MoH2Cp2 adsorbed on Mo(321) precovered with 6.6 CO per nm², in-plane cell area 1.67 nm²
functional: optB88-vdW//rev-vdW-DF2
remark: the same calculation in rev-vdW-DF2 missed its lab check on clean surfaces; an adsorbate's ring lies on the surface, and has nearly left its metal; it may split as it lands
E_ads − E_ads(clean surface), positive if weaker: 0.82 eV